First-principles data

cubic ordered Si0.5Ge0.5 (space group #216), struck Si lattice atom, PKA coordinated by 4 Ge, 144-atom supercell, 0 K, recoil about 3° off [110] and 38° from the direction to a bonded neighbor, impact parameter 0.2 Å with the Si atom 3.9 Å ahead, single trajectory, PKA energy 20.6 eV
functional: r²SCAN molecular dynamics
potential energy over the perfect crystal's (at 3.81 fs): 1.30 eV
potential energy over the perfect crystal's (at 4.79 fs): 2.03 eV
potential energy over the perfect crystal's (at 7.86 fs): 4.91 eV
potential energy over the perfect crystal's (at 11.23 fs): 6.89 eV
potential energy over the perfect crystal's (at 17.22 fs): 5.29 eV
potential energy over the perfect crystal's (at 24.49 fs): 6.90 eV

cubic Si (space group #227), struck Si lattice atom, primary knock-on atom with 4 bonds to Si, given 15.7 eV of kinetic energy along [-1 -0.32 -0.49], 54° from head-on with a bonded neighbor, aimed 0.6 Å wide of the Si atom 4.5 Å ahead, one 144-atom simulation at 0 K
functional: PBEsol on r²SCAN geometries
remark: not checked against measurements
potential energy over the perfect crystal's (at the trajectory's highest frame): 11.66 eV

cubic Ge (space group #227), struck Ge lattice atom, primary knock-on atom with 4 bonds to Ge, given 17.2 eV of kinetic energy along [-1 -0.52 -0.09], 43° from head-on with a bonded neighbor, aimed 1.2 Å wide of the Ge atom 3.8 Å ahead, one 144-atom simulation at 0 K
functional: HSE06 on r²SCAN geometries
remark: not checked against measurements
potential energy over the perfect crystal's (at the trajectory's highest frame): 15.32 eV

cubic SiC (space group #216), struck C lattice atom, 184-atom simulation box at 0 K, individual trajectory at recoil energy 27.1 eV, 4 bonded Si neighbours, impulse along [0.75 0.4 1] at 54° to the direction towards one of them, C atom 2.9 Å forward along the recoil axis and 1.0 Å off it
functional: PBEsol on r²SCAN geometries
remark: not checked against measurements
potential energy over the perfect crystal's (at the trajectory's highest frame): 20.91 eV

Al2O3, struck O lattice atom, corundum-type, 4-fold Al coordination, 190-atom cell, T = 0 K, single 32.6 eV recoil event along [-0.57 1 -0.43 -0.25], 48° from the vector to a bonded neighbor, aimed to pass 1.1 Å from the O atom 4.5 Å ahead
functional: r²SCAN molecular dynamics
potential energy over the perfect crystal's (at 27.89 fs): 22.52 eV
potential energy over the perfect crystal's (at 42.28 fs): 23.51 eV
potential energy over the perfect crystal's (at 63.4 fs): 23.65 eV
potential energy over the perfect crystal's (at 92.27 fs): 20.55 eV
potential energy over the perfect crystal's (at 140.02 fs): 19.63 eV
potential energy over the perfect crystal's (at 211.27 fs): 18.22 eV

Si3N4, struck N lattice atom, β-phase Si3N4, 20.6 eV primary knock-on atom from a site off the C3 axes, 3-fold coordinated by Si, 182-atom simulation cell at 0 K, launched in the [-0.17 0.03 0.14 1] direction, 56° from head-on with a bonded neighbour, aimed to miss the Si atom 1.0 Å ahead by 1.4 Å, one run
functional: r²SCAN
remark: not checked against measurements
potential energy over the perfect crystal's (at the trajectory's highest frame): 16.46 eV

SiO2, struck O lattice atom, low-quartz structure, supercell of 180 atoms at 0 K, struck atom bound to 2 Si and launched with 22.6 eV along [0.45 0.55 -1 -0.62], 48° from the vector to a bonded atom, O at forward distance 4.5 Å and lateral offset 0.6 Å, one simulation
functional: PBEsol on r²SCAN geometries
remark: not checked against measurements
potential energy over the perfect crystal's (at the trajectory's highest frame): 15.34 eV

MgO (space group Fm-3m), recoiling Mg atom, bonded to 6 O, 184-atom cell at 0 K, kicked about 3° off [110], 43° from pointing at a bonded neighbour, on a line that passes 0.1 Å from the Mg atom 3.0 Å ahead, one trajectory after a recoil of 35.7 eV
functional: r²SCAN molecular dynamics
potential energy over the perfect crystal's (at 3.34 fs): 2.17 eV
potential energy over the perfect crystal's (at 4.69 fs): 4.38 eV
potential energy over the perfect crystal's (at 6.76 fs): 8.59 eV
potential energy over the perfect crystal's (at 10.54 fs): 14.98 eV
potential energy over the perfect crystal's (at 15.17 fs): 18.23 eV
potential energy over the perfect crystal's (at 23.27 fs): 16.68 eV

hexagonal AlN (space group #186), struck Al lattice atom, WZ, PKA coordinated by 4 N, 192 atoms, 0 K, recoil ≈3° off a bond axis and toward that neighbor, 3° to a PKA→bonded neighbor vector, 108° to c, impact parameter b = 0.1 Å for N 1.9 Å downrange, single run, E_PKA = 20.6 eV
functional: r²SCAN molecular dynamics
potential energy over the perfect crystal's (at 3.78 fs): 3.72 eV
potential energy over the perfect crystal's (at 4.81 fs): 6.25 eV
potential energy over the perfect crystal's (at 7.3 fs): 9.76 eV
potential energy over the perfect crystal's (at 11.38 fs): 7.07 eV
potential energy over the perfect crystal's (at 15.92 fs): 10.42 eV
potential energy over the perfect crystal's (at 23.72 fs): 14.98 eV